{"compound": "intermetallic Fe₂Ni", "space_group": "#139", "system": "initial structure: Fmmm", "method": "DFT (PBE)", "formation energy from the elements [eV per atom]": 0.0}
{"compound": "calcium titanium tantalum oxide (Ca₂TiTaO₆)", "space_group": "#123", "method": "r2SCAN meta-GGA", "remark": "doubtful: it includes the strain energy of another functional's geometry", "formation energy from the elements [eV per atom]": -3.3}
{"compound": "Hf2ZrS3Se3", "space_group": "P3m1", "method": "PBE+D3(BJ)", "formation energy from the elements [eV per atom]": -1.5}
{"compound": "In3Al5P8", "space_group": "Cm", "method": "PET-OMat-S (machine-learned potential)", "formation energy from the elements [eV per atom]": -0.5}